First-principles data

Compound, Space group, System, Theory, Result
NbVC, #12, "(010) slab, 9.0 Å thick film", r2SCAN, mean nearest-neighbour distance 2.052 angstrom; distance between the top and bottom atomic planes of the slab 7.618 angstrom; minimum nearest-neighbour distance 2.000 angstrom
TiTaMoIr, #216, "(110) slab, 4.4 Å thick film", r2SCAN, mean nearest-neighbour distance 2.574 angstrom; distance between the top and bottom atomic planes of the slab 2.115 angstrom; minimum nearest-neighbour distance 2.572 angstrom
V3Mo8, #12, "(100) slab, 4.7 Å thick film", r2SCAN, mean nearest-neighbour distance 2.472 angstrom; distance between the top and bottom atomic planes of the slab 4.031 angstrom; minimum nearest-neighbour distance 2.366 angstrom
Ni2CuAl, #119, "(100) slab, 7.1 Å thick film", r2SCAN, mean nearest-neighbour distance 2.453 angstrom; distance between the top and bottom atomic planes of the slab 5.330 angstrom; minimum nearest-neighbour distance 2.443 angstrom
Ti3MoC3N, R3m, "(11-20) surface, 4.5 Å film", r2SCAN, mean nearest-neighbour distance 2.055 angstrom; distance between the top and bottom atomic planes of the slab 3.179 angstrom; minimum nearest-neighbour distance 1.999 angstrom
Ca2CdSb2, #62, "(110) slab, 7.7 Å thick film", HSE06, mean nearest-neighbour distance 2.932 angstrom; distance between the top and bottom atomic planes of the slab 7.656 angstrom; minimum nearest-neighbour distance 2.726 angstrom
ZrS2, R-3m, "sheet, 1 layer", HSE06+D3, mean nearest-neighbour distance 2.559 angstrom; geometric thickness (center to center of the outermost atoms) 2.877 angstrom; length of lattice vector a 3.666 angstrom
LaScRhSi2, I-4m2, "(100) surface, 6.2 Å film", r2SCAN, mean nearest-neighbour distance 2.604 angstrom; distance between the top and bottom atomic planes of the slab 4.537 angstrom; minimum nearest-neighbour distance 2.402 angstrom